Calculated properties

compound	case	method	shortest distance from the molecule's N to the surface's Ru [Å]	shortest distance from the molecule's Hf to an inhibitor's S [Å]	height of the precursor's Hf above the undisturbed layer's top heavy atom [Å]	net Bader charge of the adsorbed molecule [e]
pristine Ru(0001)	tetrakis(dimethylamido)hafnium adsorbed on a full inhibitor layer of benzenethiol (bound by PhSH → C6H5* + S* + ½ H2; 1.9 per nm²), less one molecule per cell,, A = 1.57 nm² per cell	r2SCAN+rVV10	2.26	2.75	1.4	0.16